Simulation summary

At the TASK level, GaPOSeS2 (P1) (remark: doubtful) shows a hole conductivity effective mass (directional harmonic mean) of 1.458 m_e.